Computed values

Formula  Symmetry  Method  K0 [GPa]
Ba2Ti3TaAs4O2  Cmmm  PBEsol  86